Computed values

According to r²SCAN+rVV10, Hg2ZnS3 in Cc has a net magnetization of 0.00 μ_B/atom.
According to DFT (r2SCAN), L21 Ru2FeSn has a net magnetization of 1.09 μ_B/atom. Experiment gives it a saturation moment per atom of 0.825 μB (Heusler, 77 K, in a field of 7 kOe).
At the DFT (r2SCAN) level, Ag2Cu2O3 in I41/amd shows a net magnetization of 0.00 μ_B/atom.
At the DFT (r2SCAN) level, SrGaAs in Pnma shows a net magnetization of 0.00 μ_B/atom.
According to DFT (r2SCAN), Zn8CrTa7O28 in P1 (remark: the magnetic order is undecided) has a net magnetization of 0.02 μ_B/atom.
At the r²SCAN-L level, HfTi3N4 in Pm-3m shows a net magnetization of 0.00 μ_B/atom.
According to DFT (r2SCAN), MgTi2O4 in R3m has a net magnetization of 0.00 μ_B/atom.
According to DFT (r2SCAN), HfFeAl in Cmcm has a net magnetization of 0.00 μ_B/atom.
At the DFT (r2SCAN) level, Ni20Zn3B6 in Fm-3m shows a net magnetization of 0.00 μ_B/atom.
At the hybrid DFT (HSE06) level, SrGeO3 in P-1 shows a net magnetization of 0.00 μ_B/atom.
According to DFT (r2SCAN), Ta2RhH2 in I4/mmm has a net magnetization of 0.00 μ_B/atom.
At the r²SCAN+rVV10 level, IrCd7In16Ge8As32 in Fmm2 shows a net magnetization of 0.00 μ_B/atom.
According to DFT-PBEsol, Sc2Zr3C4 in C2/m has a net magnetization of 0.00 μ_B/atom.
According to DFT (r2SCAN), Co3Al3Si in R-3m has a net magnetization of 0.20 μ_B/atom.
According to DFT (r2SCAN), Co2Ni13 in P-1 has a net magnetization of 0.87 μ_B/atom.
According to DFT (r2SCAN), Cu7Ga in Fm-3m has a net magnetization of 0.00 μ_B/atom.